Calculated properties

Q: What does r2SCAN give for Rh2Ni2Gd3Si4 [Immm, no. 71]?
A: The product of resistivity and electron mean free path along the least favourable axis is 28.4 ×10⁻¹⁶ Ω m².

Q: What does r2SCAN give for Mg10In6Ga [P-31m]?
A: The product of resistivity and electron mean free path along the least favourable axis is 13.6 ×10⁻¹⁶ Ω m².

Task: estimate the r2SCAN result for Pt2Y3 [P-3m1, no. 164].
Answer: product of resistivity and electron mean free path along the least favourable axis 19.6 ×10⁻¹⁶ Ω m²

Task: estimate the r2SCAN result for Sc2MnAl3 [R-3m].
Answer: product of resistivity and electron mean free path along the least favourable axis 25.9 ×10⁻¹⁶ Ω m²

Q: What does r2SCAN give for SnGa2Au2La [P-3m1, no. 164]?
A: The product of resistivity and electron mean free path along the least favourable axis is 22.5 ×10⁻¹⁶ Ω m².

Q: What does r2SCAN give for Al2Ru3Ti [P4/mmm, no. 123]?
A: The product of resistivity and electron mean free path along the least favourable axis is 8.72 ×10⁻¹⁶ Ω m².

Q: What does r2SCAN give for AlAu2Zr3 [P4/mmm, no. 123]?
A: The product of resistivity and electron mean free path along the least favourable axis is 30.7 ×10⁻¹⁶ Ω m².

Q: What does r2SCAN give for Mn4ZnN3 [P6_3/mmc, no. 194]?
A: The product of resistivity and electron mean free path along the least favourable axis is 41.1 ×10⁻¹⁶ Ω m².

Task: estimate the r2SCAN result for Y10Ge3Se7 [C2/m, no. 12].
Answer: product of resistivity and electron mean free path along the least favourable axis 25.1 ×10⁻¹⁶ Ω m²

Task: estimate the r2SCAN result for Ni3La2Si [Fmmm, no. 69].
Answer: product of resistivity and electron mean free path along the least favourable axis 31.3 ×10⁻¹⁶ Ω m²

Q: What does r2SCAN give for L10 PdAu [P4/mmm]?
A: The product of resistivity and electron mean free path along the least favourable axis is 12.7 ×10⁻¹⁶ Ω m².

Q: What does r2SCAN give for AlPt15Mg4 [P4/mmm, no. 123]?
A: The product of resistivity and electron mean free path along the least favourable axis is 11.7 ×10⁻¹⁶ Ω m².

Q: What does r2SCAN give for Sn2Zr2Hf [P4/mbm, no. 127]?
A: The product of resistivity and electron mean free path along the least favourable axis is 23.4 ×10⁻¹⁶ Ω m².

Task: estimate the r2SCAN+rVV10 result for AuBa2S [Pmmn, no. 59].
Answer: product of resistivity and electron mean free path along the least favourable axis 80.3 ×10⁻¹⁶ Ω m²

Task: estimate the r2SCAN+rVV10 result for Mo4TaSe10 [P1, no. 1].
Answer: product of resistivity and electron mean free path along the least favourable axis 95.2 ×10⁻¹⁶ Ω m²

Task: estimate the r2SCAN result for Sn2Ni4YCa [P-6m2, no. 187].
Answer: product of resistivity and electron mean free path along the least favourable axis 16.5 ×10⁻¹⁶ Ω m²